formula & case & method & remark & result \\
\hline
perovskite CaTiO3 where K substitutes for 1 Ca and Ta substitutes for 1 Ti, per 8 formula units & space group P1, single quasi-random configuration, relaxed stress-free cell & PBEsol & not checked against measurements & minimum Γ-point optical phonon wavenumber (40-atom cell, without LO/TO splitting) 68 cm⁻¹; highest zone-centre optical phonon frequency in the 40-atom cell without LO-TO splitting 839 cm⁻¹ \\
anatase TiO2 with zinc replacing 1 of the titanium atoms and 1 zinc interstitial in every 16 formula units & configuration: lowest-energy found, stress: none, space group: Pm & PBEsol & not checked against measurements; functionals give different space groups & minimum Γ-point optical phonon wavenumber (49-atom cell, without LO/TO splitting) 47 cm⁻¹; highest zone-centre optical phonon frequency in the 49-atom cell without LO-TO splitting 820 cm⁻¹ \\